Calculated properties

trigonal MoSi3C4 in P3m1, +6.75% shear, axes [11-20] and [1-100] | DFT (PBEsol) | electronic density of states near the Fermi level (within about 0.2 eV) 0.300 states/eV per atom | E_strained − E_unstrained 19.27 meV per atom | shearing stress 8.746 GPa
monoclinic In4HfZrSi2O14 in Cm, lattice parameters set to Y4HfZrSi2O14 values | DFT (PBE) | theoretical minimum direct band gap 2.144 eV